Formula	Space group	Case	Theory	Remark	Calculated band gap [eV]	observed
tetragonal Ba2MoO4	I4/mmm	-	PBEsol	-	0.00	-
tetragonal Ir5InAl4	P4/mmm	(110) face, 8.4 Å film	r²SCAN	-	0.00	-
orthorhombic HfNb2TiO8	Cmm2	(010) face, 10.1 Å film	HSE06	doubtful: the cells may differ in a second way, such as a distortion that only some of them made, so their differences needn't come from the stated change	0.33	-
orthorhombic Sc2S3	Fddd	(001) face, 10.9 Å film	HSE06	-	2.49	bulk Sc2S3 (Fddd): band gap = 2.8 eV
Pt2Au	-	(0001) film, about 14 Å thick ({111} on the underlying cubic axes), with Ir for the outermost Pt	HSE06	-	0.00	-
monoclinic Zr2TaSe4STe	Cm	-	rev-vdW-DF2	-	0.00	-
orthorhombic ScZnSn	Pnma	-	HSEsol	-	0.00	-
LaZn2In	Pmma	(001) surface, 23.0 Å film	GAM	-	0.00	-
tetragonal KAg2SbSe4	I-42m	(100) face, 7.0 Å film	r2SCAN+D4	doubtful: the cells may differ in a second way, such as a distortion that only some of them made, so their differences needn't come from the stated change	1.33	-
cubic Hf3Si	Pm-3m	-	LDA	-	0.00	-
CsRbAu2	Amm2	-	HSEsol+SOC	-	0.18	-
trigonal TiPt3Si6	P3m1	-	HSE06	-	0.00	-
monoclinic In5GaTeSe5	Cm	two-dimensional (2D) nanosheet, 1 layer	HSE06+D3	-	2.17	-
tetragonal Ca2Ir2In	P4/mbm	(100) face, 10.3 Å film	HSE12s	-	0.00	-
Hf5In2	-	(100) film, about 13 Å thick ({211} on the underlying cubic axes)	PBEsol	-	0.00	-
orthorhombic In2Ga3As3Sb2	Imm2	(100) face, 6.3 Å film	PBEsol	doubtful: the gap is so narrow that the bands may be crossed or inverted	0.14	-
trigonal Mg2YAs2	P-3m1	(11-20) face, 10.7 Å film	HSE06	-	0.00	-
tetragonal In2SbBi	I-42d	(110) face, 9.4 Å film	HSE06	-	0.90	-
Ba4Au3	R-3m	-	r²SCAN	-	0.00	-
trigonal CsScCdBr6	P312	(11-20) face, 10.5 Å film	HSE06	-	4.19	-
orthorhombic Sr2MgBi2	Cmc21	(100) face, 4.9 Å film	HSE06	-	0.83	-
orthorhombic Y3Ni2Si2	Immm	(100) face, 10.0 Å film	HSE06	-	0.00	-
tetragonal NiZnAl4	I41/amd	(110) face, 10.2 Å film	HSE06	-	0.00	-
orthorhombic Nb5Ru6Pt	Immm	-	HISS	-	0.00	-
orthorhombic Sc2Mn3Zn4	Fmmm	-	HISS	-	0.00	-
rhombohedral HfTa2Nb2	R-3m	(10-11) face, 11.7 Å film	r2SCAN+SOC	-	0.00	-
monoclinic Zr4CoNiPt2	Pm	-	PBEsol	-	0.00	-
monoclinic InSbSTe2	Pm	-	HSE06+D3	-	0.60	-
Bi4Sb2SeTe8	Cm	sheet, 2 layers	LDA	-	0.52	-
monoclinic CrAlSe3	P21/m	-	HISS	-	1.92	-
LaO3	Cmcm	(100) surface, 10.1 Å film	r²SCAN	-	0.00	-
monoclinic CsRbPuO2Br4	Cm	-	HSE06	-	2.04	-